[r2SCAN+rVV10] rutile TiO2 with 1 Nd for Ti and 1 Ta for Ti in 16 formula units, lowest arrangement found, stress-free, space group Cm (remark: not checked against measurements; the rutile cell is partly reconstructed; the rutile cell can't hold a distortion that may lower it): average bond length d_av of Ti = 1.955 Å, minimum first-shell bond length R_min of Ti = 1.821 Å, effective number of nearest neighbors around Ti = 5.8, max. Ti displacement from ideal site = 0.17 Å, average bond length d_av of Nd = 2.283 Å, minimum first-shell bond length R_min of Nd = 2.219 Å